Formula & Space group & System & Functional & Remark & Result \\
\hline
HfZr3O8 & P-4m2 & - & HSE06@PBE & - & calculated band gap 6.14 eV \\
GeSi2N4 & P2_1/m & -3% biaxial strain in the (001) plane & GFN1-xTB (tight binding) & - & volume 11.4 Å³/atom \\
RbLiAu2 & P4/mmm & at 2 GPa & BLYP & - & volume 23.8 Å³/atom \\
Fe6AlPN2 & I-42m & - & DFT-PBEsol & - & volume 9.8 Å³/atom \\
MoVS4 & P-6m2 & -0.5% biaxial strain in the (0001) plane & DFT (LDA) & doubtful & energy relative to the unstrained cell 0.448 meV/atom; mean in-plane stress, positive in tension -1.193 GPa \\
Ti5C2N3 & I4/mmm & -1.5% uniaxial strain along [001] & GFN1-xTB (tight binding) & - & energy relative to the unstrained cell 2.129 meV/atom; uniaxial stress, positive in tension -5.112 GPa \\
AlSb & R-3m & at 8 GPa & DFT (LDA) & - & lowest optical phonon at the zone centre (negative if imaginary) 77.97 cm⁻¹ \\
hcp Fe & P6_3/mmc & +0.5% biaxial strain in the (0001) plane & MEAM (force field) & - & lowest optical phonon at the zone centre (negative if imaginary) 129.5 cm⁻¹ \\
Cu2AgF3 & P-3m1 & - & PBE+U & - & largest spin moment on one atom 0.117 μB \\
Ni3PdSi4 & Pm & -1.2% uniaxial strain along [010] & DFT-PBEsol & - & volume 12.5 Å³/atom \\
Na4SeSO8 & F222 & -3.6% uniaxial strain along [100] & r²SCAN+D3(BJ) & - & energy relative to the unstrained cell 3.997 meV/atom; uniaxial stress, positive in tension -2.807 GPa \\
Al3P2As & Pmm2 & +2.4% shear strain between [001] and [100] & HSE06@PBE & - & calculated band gap 1.94 eV \\
CoNbS4 & - & sheet & DFT-HSE06 & doubtful: the step to a band edge, which was taken from another method's bands, may not hold here & calculated band gap 1.10 eV \\
NaLiTaNbO6 & C2 & -1% biaxial strain in the (100) plane & DFT-PBE & - & calculated band gap 3.87 eV \\
TiRe3S4Te4 & R3m & - & PET-MAD-S 1.6 (machine-learned potential) & - & lowest optical phonon at the zone centre (negative if imaginary) 83.54 cm⁻¹ \\
Au3Cd & Pm-3m & at 6 GPa & AM05 & without LO-TO splitting & highest zone-center phonon frequency 164 cm-1 \\